Simulation summary

compound & space group & method & remark & energy of mixing from ScPdAg and ScPdAu in the I4mm structure [meV/atom] \\
\hline
Sc2Pd2AgAu & Amm2 & LDA & doubtful: it includes the strain energy of another functional's geometry & -6.149 \\